PBEsol gives Al2SbBi in Pm a relative energy taking the Pm atomic ordering with 44% unlike-species pairs as zero of -0.088 meV per atom.